Simulation summary

Compound, Space group, System, Functional, Result
VPtGa, Cmmm, -, r²SCAN, mean Bader basin volume (V) 10.9 Å³; mean Bader basin volume (Pt) 20.0 Å³; mean Bader basin volume (Ga) 12.4 Å³
BaSbF6, C2/m, Mössbauer hyperfine parameters of 121Sb, r²SCAN, isomer shift against InSb (Sb) -2.67 mm/s; quadrupole coupling (Sb) -0.02 mm/s; field gradient Vzz (Sb) 0.037 ×10²¹ V/m²; field gradient's asymmetry (Sb) 0.14
Ra2CdWO6, Fm-3m, -, r²SCAN, computed least direct gap 3.68 eV; computed band gap with spin-orbit coupling 3.48 eV
K2Y2Sb2S9, Pba2, -, r²SCAN, field gradient Vzz (Sb) -16.4 ×10²¹ V/m²; field gradient's asymmetry (Sb) 0.35; quadrupole coupling size (Sb) 215 MHz; highest NQR line (Sb) 63.1 MHz
SrGe4O9, P321, -, r²SCAN shifted to the HSE06 gap, refractive index at long wavelengths 1.75; electronic permittivity 3.08; refractive index at 589 nm 1.78; birefringence at long wavelengths 0.004; birefringence at 589 nm 0.005; Abbe number 52
ZrAg3, Pmmn, -, r²SCAN, bulk modulus 120 GPa
Ca2Ir3O8, C2/m, -, r²SCAN, "sizes of spin moments (with spin-orbit coupling, Ir) 0.33 μB"
V3NiRu4, I4/mmm, -, r²SCAN, shear modulus 113 GPa; Young's modulus 297 GPa; Poisson ratio 0.31; density 9.79 g/cm³; hydrostatic bulk modulus 263 GPa; universal anisotropy index 0.12
Pd2Bi, Cmcm, -, r²SCAN, interband ε2 (3 eV) 12; interband ε2 (5 eV) 7.2
Li4TaO5, I4/m, -, r²SCAN, states at the Fermi level 0.21 per eV per atom
LaYMn2Si2C, Cm, -, r²SCAN, field gradient Vzz (La) -5.19 ×10²¹ V/m²; field gradient's asymmetry (La) 0.94; quadrupole coupling size (La) 25.9 MHz; highest NQR line (La) 5.01 MHz; field gradient Vzz (Y) -3.88 ×10²¹ V/m²; field gradient's asymmetry (Y) 0.64
Ba5Bi2O2, C2/m, -, r²SCAN shifted to the HSE06 gap + spin-orbit coupling, refractive index at 589 nm (nearly perpendicular to the bc plane) 3.31; refractive index at 589 nm (along b) 3.19; refractive index at 589 nm (at 7° from c) 3.66
NiRu3P4, Pm, -, r²SCAN, elastic constant (C11) 397 GPa; elastic constant (C12) 109 GPa; elastic constant (C13) 125 GPa; elastic constant (C22) 298 GPa; elastic constant (C23) 165 GPa; elastic constant (C33) 334 GPa
Ba2GaGe, Amm2, -, r²SCAN, quadrupole coupling size (Ge) 27.4 MHz; highest NQR line (Ge) 4.30 MHz
SrSiF, R-3m, -, r²SCAN, electron density of states mass 1.7 m_e; effective density of conduction states at 300 K 5.4e+19 per cm³; distance to the next conduction band 0.64 eV; hole mass 1.8 m_e; hole density of states mass 6.2 m_e; effective density of valence states at 300 K 3.9e+20 per cm³
TlCr(SO4)2, C2/m, -, r²SCAN+U shifted to the HSE06 gap, onset of direct absorption at 1 per μm 5.07 eV; computed onset above band gap 0.18 eV; onset of direct absorption at 10 per μm 5.67 eV; direct absorption at 589 nm 0.00 per μm; efficiency of an ideal solar cell 0.5 μm thick by direct absorption 0.0 %
C18H24CuN6O6, P-1, -, r²SCAN+rVV10, energy above hull 147 meV/atom; cohesive energy 4.78 eV/atom; density 1.67 g/cm³
Rb6AlP3, P21/m, -, r²SCAN+rVV10, mean Bader basin volume (Rb) 28.3 Å³; mean Bader basin volume (Al) 10.4 Å³; mean Bader basin volume (P) 45.8 Å³
Mn3I7Br, P3m1, -, r²SCAN+U+rVV10, "sizes of spin moments (with spin-orbit coupling, Mn) 4.44 μB; net spin moment (with spin-orbit coupling) 13.40 μB per formula unit"
RbPdH2F8, P-1, -, r²SCAN shifted to the HSE06 gap, refractive index at 589 nm (at 19° from a) 0.51; refractive index at 589 nm (at 42° from b) 0.66; refractive index at 589 nm (perpendicular to the ab plane) 1.67
Cd3ZnTe4, P-43m, -, r²SCAN shifted to the HSE06 gap + spin-orbit coupling, refractive index at long wavelengths 2.71; electronic permittivity 7.32; refractive index at 589 nm 3.03; onset of direct absorption at 1 per μm 1.52 eV; computed onset above band gap 0.07 eV; onset of direct absorption at 10 per μm 2.80 eV
NiGaBO4, Cmcm, -, r²SCAN+U, quadrupole coupling size (Ga) 35.2 MHz; highest NQR line (Ga) 20.1 MHz; field gradient Vzz (B) -0.53 ×10²¹ V/m²; field gradient's asymmetry (B) 0.71; quadrupole coupling size (B) 0.518 MHz; highest NQR line (B) 0.280 MHz
Ca2PtZn, P21/m, -, r²SCAN, elastic constant (C46) 0.4 GPa
C20H22CuO4, P-1, -, r²SCAN+rVV10 shifted to the HSE06 gap, onset of direct absorption at 1 per μm 3.43 eV; computed onset above band gap 0.46 eV; onset of direct absorption at 10 per μm 3.52 eV; direct absorption at 589 nm 0.00 per μm; efficiency of an ideal solar cell 0.5 μm thick by direct absorption 1.5 %